First-principles data

diffusion of the pair of substitutional S and a vacancy on Ni sites along the Σ5 (210)[001] symmetric tilt grain boundary in CsCl-type NiAl was studied in RPBE (remark: not checked against measurements), where its segregation energy from the same defect in bulk NiAl (negative if bound) equals -1.50 eV.